Within HSE03, Na2TaNbO6 (R-3, No. 148) is found to have a theoretical band gap of 3.44 eV.